* product adduct in the gas-phase ligand-exchange reaction of BHBr2 with AlH3 to give BH2Br and AlH2Br, multiplicity = 1: ωB97X-D3(BJ) MBO(Br–Al) for the additional bond between reactants 1 and 2 0.79, q_Hirshfeld (first reactant fragment) -0.18 e